First-principles data

Calculations on an interstitial H atom near the interface of Al2SiO5 with GaN(0001) (a-Al2SiO5 on N-face GaN(000-1), interface 2, 2.8 Å into the a-Al2SiO5, 1 O neighbours for q = +1, 1 Al for q = -1) with DFT (r2SCAN) (remark: one site in one model; one charge is only metastable; the same calculation in HSE06 missed its lab check) yield an energy of the +1/0 transition level relative to the valence-band edge of GaN of 4.00 eV. Calculations on an interstitial H atom near the interface of SiO2 with GaN(1-100) (depth of 3.3 Å in amorphous SiO2 from interface 1, 1 O neighbor(s) in charge state +1, 1 Si neighbor(s) in charge state -1) with hybrid DFT (HSE06) (remark: one site in one model; its depth differs with its charge; this method missed its lab check) yield an energy of the +1/-1 transition level relative to the valence-band edge of GaN of 3.16 eV, an EC − Et (+1/-1, GaN) of 0.05 eV, a (+1/-1) charge transition level above the a-SiO2 VBM of 4.16 eV and a thermodynamic transition level (+1/-1), energy below the conduction band minimum of amorphous SiO2 of 3.31 eV. Calculations on a near-interface Ga dangling bond (three N neighbours) with an extra H, Si3N4 on polar-face GaN (depth 0.6 Å in the GaN, Ga-polar (0001) face against Si3N4, interface 1) with HISS (remark: one site in one model; one charge is only metastable; a lower structure may be missing; the passivant doesn't stay bonded at the defect; a form with H as a separate proton is probably lower; the defect moves or rebonds away from this site; the same calculation in HSE06 missed its lab check) yield an energy of the 0/-1 transition level relative to the valence-band edge of GaN of 5.94 eV.